Calculated properties

[r2SCAN meta-GGA] MnCoIr6 in P4/mmm, tetragonal: electronic DOS at the Fermi energy = 0.83 per eV per atom
[r2SCAN meta-GGA] Y2Hf3Zn2 in R3m: electronic DOS at the Fermi energy = 0.53 per eV per atom
[r2SCAN meta-GGA] Ca2Ni16Ga in R3m, rhombohedral: electronic DOS at the Fermi energy = 1.02 per eV per atom
[r2SCAN meta-GGA] Sr2Zn3InGe4 in P-4m2, tetragonal: electronic DOS at the Fermi energy = 0.17 per eV per atom
[r2SCAN meta-GGA] LaY5Ag6 in Cmmm, orthorhombic: electronic DOS at the Fermi energy = 0.62 per eV per atom
[r2SCAN meta-GGA] Ti6TaNb2 in Ibam, orthorhombic: electronic DOS at the Fermi energy = 0.99 per eV per atom
[r2SCAN meta-GGA] PdPt9Sb2 in P4/mmm, tetragonal: electronic DOS at the Fermi energy = 0.69 per eV per atom
[r2SCAN meta-GGA] HfSnSb in P4/nmm, tetragonal: electronic DOS at the Fermi energy = 0.39 per eV per atom
[r2SCAN meta-GGA] Y2CoB10 in Pbam: electronic DOS at the Fermi energy = 0.18 per eV per atom
[r2SCAN meta-GGA] CeNiGa6 in P4/mmm, tetragonal: electronic DOS at the Fermi energy = 0.38 per eV per atom
[r2SCAN meta-GGA] La2Pt3CuZn4 in P-4m2, tetragonal: electronic DOS at the Fermi energy = 0.49 per eV per atom
[r2SCAN meta-GGA] Ni2PdPtTe6 in R3, rhombohedral: electronic DOS at the Fermi energy = 0.43 per eV per atom